Simulation summary

As measured, NiSi (Pnma) has a work function of 4.84 eV (approximate value). Calculations on the (001) surface of B20 NiSi (P213) (4.5 Å film) with PBE yield an electron work function of 4.73 eV.

Calculations on a 2D slab of monoclinic HfSe<sub>2</sub>TaTe<sub>2</sub> (No. 6) (number of layers: 2) with PBE+D3(BJ) (remark: doubtful) yield an electron work function of 4.72 eV.

Calculations on a (100)-oriented surface of N-melilite La<sub>2</sub>N<sub>4</sub>O<sub>3</sub>Si<sub>3</sub> (7.8 Å thick film) with HSE03 yield an ionization potential of 4.39 eV.

With PBEsol, we obtain for tetragonal Ge<sub>4</sub>Pb<sub>3</sub>Sn (No. 121) a density of states N(E) averaged over approximately E<sub>F</sub> ± 0.4 eV of 0.155 states/eV per atom.